DFT results

When a surface Al atom (bonded to 5 O; 1.6 Å below the adsorbate-free surface's top heavy atom) beside reacted BCl3 (split into BCl2 (on O) and Cl (on Al)) on OH-terminated α-Al2O3(0001) with terminal and bridging OH densities of 5.1 and 5.1 nm⁻², respectively (0.73 nm⁻² coverage) is calculated with r2SCAN on r2SCAN+rVV10 geometries (remark: other products may be lower), the ground-state Bader charge of Al is 2.51 e and the Bader charge on Al in the core-hole state, including the charge of the hole is 2.98 e.